CoPt$_{2}$Pd$_{2}$ (I4mm, #107) (with the lattice vectors of CoPt$_{2}$Ni$_{2}$) was studied in rev-vdW-DF2, where its magnetic moment per atom equals 0.46 μ_B/atom. Within r2SCAN+SOC, SrMn$_{2}$Sb$_{2}$ (P$\bar{3}$m1, #164) (+2% (0001) biaxial strain, out-of-plane dimension fixed) (remark: not the ground state) is found to have a magnetic moment per atom of 1.82 μ_B/atom. Sc$_{3}$Co$_{2}$Zn (P4/mmm, #123) was studied in HSE06, where its magnetic moment per atom equals 0.13 μ_B/atom. B2 MnPd (Pm$\bar{3}$m, #221) was studied in PBEsol (remark: not the ground state), where its magnetic moment per atom equals 2.19 μ_B/atom. Within HSE06, Sr$_{2}$ZrMnO$_{6}$ (Fm$\bar{3}$m, #225) (remark: not the ground state) is found to have a magnetic moment per atom of 0.30 μ_B/atom. Ti3AuN (Pm-3m) was studied in HISS (remark: doubtful: the cells may be in different spin or electronic states, so their differences needn't come from the stated change), where its magnetic moment per atom equals 0.40 μ_B/atom. VWSe2Te2 (P-6m2) was studied in PBEsol, where its magnetic moment per atom equals 0.16 μ_B/atom. Fe$_{5}$Sn (P$\bar{3}$m1, #164) was studied in optB88-vdW, where its magnetic moment per atom equals 1.88 μ_B/atom. Within r2SCAN, chromium nickel platinum nitride (Cr2NiPtN) (P4/mmm) is found to have a magnetic moment per atom of 1.31 μ_B/atom. Within r2SCAN, Mn$_{2}$FeIn (F$\bar{4}$3m, #216) (remark: not the ground state) is found to have a magnetic moment per atom of 2.58 μ_B/atom. Within r2SCAN+SOC, B19 TiAu (Pmma) (+0.5% biaxial strain in the (001) plane) is found to have a magnetic moment per atom of 0.57 μ_B/atom. Within PBEsol, Ba$_{2}$CoGe (Cm, #8) (remark: doubtful) is found to have a magnetic moment per atom of 0.12 μ_B/atom.